Q: What does r²SCAN+rVV10 give for HgGeSe (Cmme)?
A: The CIELAB a* − b* is 1.5.